Q: What does DFT-PBEsol give for the (11-20) surface of Ge2SiC (P3m1) (8.7 Å film)?
A: The mean distance to the closest neighbouring atom is 2.096 angstrom, the height difference between the highest and lowest nuclei in the film is 8.845 angstrom and the minimum nearest-neighbour distance is 1.751 angstrom.

Q: What does DFT-PBE give for the (100) facet of ZrTiSi₂ (zirconium titanium silicide) (No. 31) (7.5 Å thick film)?
A: The mean distance to the closest neighbouring atom is 2.506 angstrom, the height difference between the highest and lowest nuclei in the film is 5.753 angstrom and the minimum nearest-neighbour distance is 2.385 angstrom.

Q: What does DFT-PBE give for the (001) facet of Ti₃Sn intermetallic (No. 63) (4.7 Å thick film)?
A: The mean distance to the closest neighbouring atom is 2.743 angstrom, the height difference between the highest and lowest nuclei in the film is 3.024 angstrom and the minimum nearest-neighbour distance is 2.677 angstrom.

Task: estimate the DFT-PBEsol result for the (111) facet of Fe (No. 225) (9.8 Å thick film) (remark: doubtful).
Answer: mean distance to the closest neighbouring atom 2.351 angstrom, height difference between the highest and lowest nuclei in the film 7.732 angstrom and minimum nearest-neighbour distance 2.336 angstrom